{"formula": "RuAlNb", "sg": "Pmma, #51", "xc": "PET-OMAD-S (machine-learned potential)", "shear modulus (Hill average) [GPa]": 77.44, "Young's modulus (Hill average) [GPa]": 202.6, "Poisson's ratio (Hill average)": 0.308, "longitudinal speed of sound in a polycrystal [km/s]": 5.910, "transverse speed of sound in a polycrystal [km/s]": 3.112, "elastic Debye temperature [K]": 417.3}
{"formula": "BiSbSe2Te", "sg": "R-3m, #166", "xc": "PET-OMat-S+D3(BJ) (machine-learned potential)", "shear modulus (Hill average) [GPa]": 19.50, "Young's modulus (Hill average) [GPa]": 49.87, "elastic constant C11 [GPa]": 69.54, "elastic constant C12 [GPa]": 23.25, "elastic constant C13 [GPa]": 27.76, "elastic constant C33 [GPa]": 46.48}
{"formula": "Zr2Co2GeSb", "sg": "I-42d", "xc": "MACE-MPA-0 (machine-learned potential)", "shear modulus (Hill average) [GPa]": 67.50, "Young's modulus (Hill average) [GPa]": 176.1, "elastic constant C11 [GPa]": 254.2, "elastic constant C12 [GPa]": 95.44, "elastic constant C13 [GPa]": 96.56, "elastic constant C33 [GPa]": 264.0}
{"formula": "Pd7V5", "sg": "C2/m, #12", "xc": "PET-OMat-S (machine-learned potential)", "shear modulus (Hill average) [GPa]": 74.08, "Young's modulus (Hill average) [GPa]": 194.5, "Poisson's ratio (Hill average)": 0.313, "longitudinal speed of sound in a polycrystal [km/s]": 5.315, "transverse speed of sound in a polycrystal [km/s]": 2.774, "elastic Debye temperature [K]": 380.1}
{"formula": "PtTiGe", "sg": "P21/m, #11", "case": "lattice parameters set to VPtGe values", "xc": "SevenNet-l3i5 (machine-learned potential)", "remark": "doubtful: it relaxed to a cell whose proportions differ from the given one's by over 8%", "shear modulus (Hill average) [GPa]": 23.14, "Young's modulus (Hill average) [GPa]": 65.44, "Poisson's ratio (Hill average)": 0.414, "longitudinal speed of sound in a polycrystal [km/s]": 3.619, "transverse speed of sound in a polycrystal [km/s]": 1.386, "elastic Debye temperature [K]": 191.9}
{"formula": "La2S2Se", "sg": "R-3m, #166", "xc": "PET-OMat-S+D3(BJ) (machine-learned potential)", "shear modulus (Hill average) [GPa]": 32.38, "Young's modulus (Hill average) [GPa]": 78.86, "elastic constant C11 [GPa]": 87.21, "elastic constant C12 [GPa]": 34.21, "elastic constant C13 [GPa]": 23.41, "elastic constant C33 [GPa]": 83.38}
{"formula": "CrNaS2", "sg": "P-3m1, #164", "xc": "DFT-PBEsol", "shear modulus (Hill average) [GPa]": 38.31, "Young's modulus (Hill average) [GPa]": 96.09, "elastic constant C11 [GPa]": 132.7, "elastic constant C12 [GPa]": 42.42, "elastic constant C13 [GPa]": 32.59, "elastic constant C33 [GPa]": 109.7}
{"formula": "Co3Ir3Ta2", "sg": "P-6m2, #187", "xc": "PET-OMat-S (machine-learned potential)", "shear modulus (Hill average) [GPa]": 130.2, "Young's modulus (Hill average) [GPa]": 335.0, "elastic constant C11 [GPa]": 460.6, "elastic constant C12 [GPa]": 174.9, "elastic constant C13 [GPa]": 152.5, "elastic constant C33 [GPa]": 474.2}
{"formula": "Li4NiN2", "sg": "Immm", "xc": "PET-OMat-S (machine-learned potential)", "remark": "not the ground state", "shear modulus (Hill average) [GPa]": 27.84, "Young's modulus (Hill average) [GPa]": 70.02, "Poisson's ratio (Hill average)": 0.258, "longitudinal speed of sound in a polycrystal [km/s]": 6.199, "transverse speed of sound in a polycrystal [km/s]": 3.542, "elastic Debye temperature [K]": 508.5}
{"formula": "CsCuC2", "sg": "P42/mmc", "xc": "DFT (r2SCAN)", "shear modulus (Hill average) [GPa]": 11.78, "Young's modulus (Hill average) [GPa]": 31.19, "elastic constant C11 [GPa]": 148.5, "elastic constant C12 [GPa]": 4.38, "elastic constant C13 [GPa]": 8.87}
{"formula": "GaPd8Fe2", "sg": "C2/m, #12", "xc": "PET-OMat-S (machine-learned potential)", "shear modulus (Hill average) [GPa]": 57.63, "Young's modulus (Hill average) [GPa]": 121.1, "Poisson's ratio (Hill average)": 0.051, "longitudinal speed of sound in a polycrystal [km/s]": 3.340, "transverse speed of sound in a polycrystal [km/s]": 2.298, "elastic Debye temperature [K]": 306.9}
{"formula": "Sn3BaS4", "sg": "Cmmm, #65", "xc": "DFT (r2SCAN)", "shear modulus (Hill average) [GPa]": 26.81, "Young's modulus (Hill average) [GPa]": 69.05, "Poisson's ratio (Hill average)": 0.288, "longitudinal speed of sound in a polycrystal [km/s]": 4.326, "transverse speed of sound in a polycrystal [km/s]": 2.362}